Calculated properties

| Crystal | Space group | Functional | Density of states within about 0.2 eV of the Fermi energy [states/eV per atom] |
|---|---|---|---|
| Y2NiAs2 | P63/mmc | r2SCAN+rVV10 | 0.244 |